DFT results

the Cu3Al (100)/Ti (0001) interface was studied in r2SCAN+rVV10, where its interface separation energy equals 3.97 J/m², its smallest cross-interface atomic separation equals 2.50 Å and its CPD equals 0.232 eV. a Co2Si (101) contact on Ge4As2Te7 (0001) was studied in r2SCAN+rVV10 with HSE06 band edges (remark: this method failed a lab check: a barrier's change between two metals on one substrate), where its EF − Ev at the interface equals -0.180 eV. Within r2SCAN+rVV10 with HSE06 band edges, the Si3Ge (210) [diamond structure (310)]/TiO2 (100) (P42/mnm) interface is found to have a ΔEv (Si3Ge relative to TiO2) of 2.70 eV and a ΔEc (Si3Ge relative to TiO2) of 0.150 eV. the tetragonal HfO2 (001)/InTaO4 (010) interface was studied in r2SCAN+rVV10, where its smallest cross-interface atomic separation equals 2.24 Å and its dipole potential step across the interface equals 1.08 eV. Within r2SCAN+rVV10, the TiSi2 (001) (Fddd)/La2O2Se (0001) interface is found to have a smallest cross-interface atomic separation of 1.73 Å and a dipole potential step across the interface of 1.43 eV. Within r²SCAN, gamma TiAl (remark: the magnetic order is undecided) is found to have a largest local moment of 0.36 μB, a μ0M of 0.00 T, an absolute DOS spin polarization at EF of 0.00 % and an energy advantage of parallel spin alignment over the best alternative arrangement of -1 meV per magnetic atom. Pmc21 InGaN2(110) [wurtzite (10-10)] on P212121 BaGeO3(001) was studied in r2SCAN+rVV10, where its interface separation energy equals 1.33 J/m², its smallest cross-interface atomic separation equals 1.96 Å and its dipole potential step across the interface equals 1.65 eV. Within r2SCAN+rVV10, the Pd4Se (100)/WC (11-20) interface, lattice match 2 is found to have an interface separation energy of 5.00 J/m², a smallest cross-interface atomic separation of 2.22 Å and a CPD of 0.0765 eV.